Computed values

formula & space group & system & theory & result & observed \\
\hline
Sr5As2OS & P4/mmm & (101) surface, ending in half a plane of Sr2O over Sr & r2SCAN+rVV10 & depth of empty surface states below the conduction band minimum 1.22 eV; direction-averaged surface stress (tensile positive) -0.7 N/m & - \\
UTe4Br5 & P-1 & (001) surface, ending in Br over Br and Br & r2SCAN+rVV10 & direction-averaged surface stress (tensile positive) 0.2 N/m & - \\
Heusler InPd$_2$Sc(100) surface & - & top layer 2 Pd, then ScIn & r²SCAN & WF 4.5 eV & - \\
Ni$_{16}$V$_6$Si$_7$ G-phase(100) surface & - & top layer V, then 4 Ni & r²SCAN & WF 4.6 eV & - \\
orthorhombic In$_2$Sr$_3$P$_4$ & #58 & Va$_{\mathrm{In}}$ center & r2SCAN+rVV10 with HSE06 band edges & emission FWHM at room temperature for hole capture in charge state -3 0.27 eV & - \\
ZnGeAs0.75P1.25 & I-42d & random alloy & r²SCAN & atomic volume 21 A^3/atom & - \\
tetragonal Co$_2$YGe$_2$(001) surface & #139 & top layer half a plane of Y, then Ge & r²SCAN & surface energy 1.5 J m-2 & - \\
zinc selenide & - & Cr$_{\mathrm{Zn}}$ center & r2SCAN with HSE06 band edges & (+/2+) thermodynamic transition level above the valence band edge 0.03 eV; (+/2+) thermodynamic transition level below the conduction band edge 2.39 eV; (0/+) thermodynamic transition level above the valence band edge 0.82 eV; (0/+) thermodynamic transition level below the conduction band edge 1.60 eV; (−/0) thermodynamic transition level above the valence band edge 2.02 eV; (−/0) thermodynamic transition level below the conduction band edge 0.39 eV & ZnSe (F-43m): defect level above the valence band 0.44 eV (for Cr, single donor (0/+)), defect level above the valence band 0.46 eV (for Cr, donor (0/+), substitutional on cation site), defect level above the valence band 2.26 eV (for Cr, acceptor (-/0), substitutional on cation site), defect level above the valence band 2.1 eV (for Cr, acceptor (-/0), substitutional on cation site) \\
H-type lanthanum disilicate(010) surface & #2 & top layer O, then SiO, from the bulk band edges & r²SCAN & electron affinity χ 1.8 eV & - \\
telluropalladinite (Pd$_9$Te$_4$) & - & - & r²SCAN & Fermi-level density of states g(E$_F$) in the presence of SOC 0.37 per eV per atom & - \\
tetragonal Co$_4$MnGe$_6$(110) surface & #121 & top layer Ge, then Co and, on the other side, top layer MnCo$_2$Ge$_2$, then Ge & r²SCAN & average surface energy 1.32 J m-2; mean surface stress (f$_{xx}$ + f$_{yy}$)/2 (tension positive) 1.4 N/m & - \\
trigonal GaNbHfC(10$\bar{1}$0) surface & #164 & top layer Ga (out of HfNbGa), then HfNb (out of HfNbGa) and 2 C & r²SCAN & WF 4.0 eV & - \\
monoclinic beryllium diphosphide & #15 & As$_{\mathrm{P}}$ center, 4e site at (0, 0.56, 0.25), most favorable growth conditions for the defect & r2SCAN with HSE06 band edges & ΔH$_f$ (E$_F$ = E$_{VBM}$ + E$_g$/2) 0.07 eV & - \\
orthorhombic SrCoAsO$_5$H(110) surface & #19 & top layer O, then O, Sr and AsO$_2$, from the bulk band edges & r2SCAN+U & electron affinity χ 3.2 eV & - \\
CdI2-type hafnium disulfide(0001) surface & - & top layer S, then Hf & r2SCAN+rVV10 & Δz of surface S (positive away from the slab center) 0.01 angstrom & - \\
Gd$_{0.125}$Ca$_{0.875}$TiO$_3$ & #62 & random alloy & r2SCAN+U & mean nearest-neighbour Gd–O distance 2.46 angstrom; mean nearest-neighbour Ca–O distance 2.50 angstrom & - \\